DFT results

- Y2Sc2Ge2N [I4/mmm]: r2SCAN+SOC (remark: doubtful: it includes the strain energy of another functional's geometry) formation enthalpy -1.36 eV/atom